## rhombohedral CaAg3Ta11O30 [R3, rhombohedral]
DFT (r2SCAN) results
formation enthalpy: -2.83 eV/atom

## tetragonal CrO(PO4) [P4/n, tetragonal]
harmonic phonons (r2SCAN+rVV10, with PBEsol+U's Born charges) results
minimum optical phonon frequency at q = 0 (r2SCAN, imaginary given as negative): 152 1/cm
highest zone-centre mode frequency from r²SCAN, neglecting LO–TO splitting: 1142 1/cm
lowest cell-doubling phonon frequency (r2SCAN, negative if imaginary): 84 1/cm
wavenumber of the largest imaginary mode at the r²SCAN level (written as negative, 0 if absent): 0 1/cm
maximum phonon frequency (r2SCAN): 1204 1/cm
centre of gravity of the r²SCAN vibrational density of states: 515 1/cm

## cubic LiBaZnInF6 [F-43m, cubic]
G0W0 from r2SCAN (with r2SCAN's spin-orbit coupling added) results
calculated lowest direct energy gap at the G0W0 level including spin–orbit interaction: 6.69 eV
calculated minimum direct gap minus fundamental gap from G0W0 with spin-orbit coupling: 0.35 eV

## SrHfN2 [P4/nmm]
r2SCANh results
calculated VBM–CBM gap: 2.63 eV